Computed values

crystal, case, functional, remark, common logarithm of the reaction probability per molecule striking the surface from the gas at 300 °C
dissociation of adsorbed Ni(PF3)4 into adsorbed Ni(PF3)3 and PF3 on mixed Al/Ni-terminated NiAl(110) precovered with 12.2 aluminum atoms per nm², lateral cell area: 1.64 nm², harmonic transition-state theory on optB88-vdW//rev-vdW-DF2, "the same calculation in rev-vdW-DF2 missed its lab check on clean surfaces' barriers; may be too fast, as any rise to the separated fragments isn't counted", -6.8